Computed values

Calculations on YZnPO (P4/nmm) (temperature: 300, mass of: Y, mass: 138.9) with Boltzmann equation in r2SCAN, with Y's mass set to 138.9 yield a mean lattice thermal conductivity at 300 K by the Boltzmann equation in r2SCAN, with one element's mass changed of 7.93 W/(m K), a lattice thermal conductivity in its best direction at 300 K by the Boltzmann equation in r2SCAN, with one element's mass changed of 10.10 W/(m K), a lattice thermal conductivity in its worst direction at 300 K by the Boltzmann equation in r2SCAN, with one element's mass changed of 3.59 W/(m K), a ratio of the best direction's lattice thermal conductivity to the worst's at 300 K by the Boltzmann equation in r2SCAN, with one element's mass changed of 2.81, a mean lattice thermal conductivity with one isotope of each element at 300 K by the Boltzmann equation in r2SCAN, with one element's mass changed of 8.03 W/(m K) and a mean width of the phonons, as a share of their frequency, at 300 K by the Boltzmann equation in r2SCAN, with one element's mass changed of 1.86 %.
With Boltzmann equation in r2SCAN, with Sr's mass set to 23, we obtain for SrAl₂O₄ (P2₁/c, no. 14) (temperature: 300, mass of: Sr, mass: 23.0) a mean lattice thermal conductivity at 300 K by the Boltzmann equation in r2SCAN, with one element's mass changed of 3.27 W/(m K), a lattice thermal conductivity in its best direction at 300 K by the Boltzmann equation in r2SCAN, with one element's mass changed of 3.45 W/(m K), a lattice thermal conductivity in its worst direction at 300 K by the Boltzmann equation in r2SCAN, with one element's mass changed of 2.99 W/(m K), a ratio of the best direction's lattice thermal conductivity to the worst's at 300 K by the Boltzmann equation in r2SCAN, with one element's mass changed of 1.16, a mean lattice thermal conductivity with one isotope of each element at 300 K by the Boltzmann equation in r2SCAN, with one element's mass changed of 3.27 W/(m K) and a mean width of the phonons, as a share of their frequency, at 300 K by the Boltzmann equation in r2SCAN, with one element's mass changed of 1.89 %.
Calculations on DyWB4 (Pbam) (temperature: 300, mass of: W, mass: 96.0) with Boltzmann equation in r2SCAN, with W's mass set to 96 yield a mean lattice thermal conductivity at 300 K by the Boltzmann equation in r2SCAN, with one element's mass changed of 32.93 W/(m K), a lattice thermal conductivity in its best direction at 300 K by the Boltzmann equation in r2SCAN, with one element's mass changed of 38.51 W/(m K), a lattice thermal conductivity in its worst direction at 300 K by the Boltzmann equation in r2SCAN, with one element's mass changed of 29.21 W/(m K), a ratio of the best direction's lattice thermal conductivity to the worst's at 300 K by the Boltzmann equation in r2SCAN, with one element's mass changed of 1.32, a mean lattice thermal conductivity with one isotope of each element at 300 K by the Boltzmann equation in r2SCAN, with one element's mass changed of 35.20 W/(m K) and a mean width of the phonons, as a share of their frequency, at 300 K by the Boltzmann equation in r2SCAN, with one element's mass changed of 0.37 %.
With Boltzmann equation in r2SCAN, with Ge's mass set to 300, we obtain for AlGeO3 (P-31m) (temperature: 300, mass of: Ge, mass: 300.0) a mean lattice thermal conductivity at 300 K by the Boltzmann equation in r2SCAN, with one element's mass changed of 32.54 W/(m K), a lattice thermal conductivity in its best direction at 300 K by the Boltzmann equation in r2SCAN, with one element's mass changed of 35.03 W/(m K), a lattice thermal conductivity in its worst direction at 300 K by the Boltzmann equation in r2SCAN, with one element's mass changed of 27.57 W/(m K), a ratio of the best direction's lattice thermal conductivity to the worst's at 300 K by the Boltzmann equation in r2SCAN, with one element's mass changed of 1.27, a mean lattice thermal conductivity with one isotope of each element at 300 K by the Boltzmann equation in r2SCAN, with one element's mass changed of 35.93 W/(m K) and a mean width of the phonons, as a share of their frequency, at 300 K by the Boltzmann equation in r2SCAN, with one element's mass changed of 0.71 %.
Calculations on pyrochlore Mn₂In₂O₇ (temperature: 300, mass of: In, mass: 175.0) with Boltzmann equation in r2SCAN, with In's mass set to 175 (remark: without scattering by spins) yield a mean lattice thermal conductivity at 300 K by the Boltzmann equation in r2SCAN, with one element's mass changed of 2.85 W/(m K), a lattice thermal conductivity in its best direction at 300 K by the Boltzmann equation in r2SCAN, with one element's mass changed of 2.85 W/(m K), a lattice thermal conductivity in its worst direction at 300 K by the Boltzmann equation in r2SCAN, with one element's mass changed of 2.85 W/(m K), a ratio of the best direction's lattice thermal conductivity to the worst's at 300 K by the Boltzmann equation in r2SCAN, with one element's mass changed of 1.00, a mean lattice thermal conductivity with one isotope of each element at 300 K by the Boltzmann equation in r2SCAN, with one element's mass changed of 2.86 W/(m K) and a lattice thermal conductivity along a at 300 K by the Boltzmann equation in r2SCAN, with one element's mass changed of 2.85 W/(m K).